## zinc-blende CdS [F-43m]
HSE06+D3(BJ) results
calculated smallest direct gap: 2.204 eV
expt.: band gap = 2.4 eV (sphalerite)

## rock-salt BaS [Fm-3m]
GW (G0W0@PBE) results
calculated smallest direct gap: 3.645 eV
expt.: smallest direct gap = 3.94 eV (NaCl type, single crystal, 2 K, direct gap at X point)

## monoclinic MgCdAs<sub>2</sub>O<sub>7</sub> [No. 5]
HSE06@PBE results
calculated smallest direct gap: 4.375 eV

## TiHfS<sub>2</sub>Se<sub>2</sub>, freestanding sheet
r²SCAN results
calculated smallest direct gap: 0.301 eV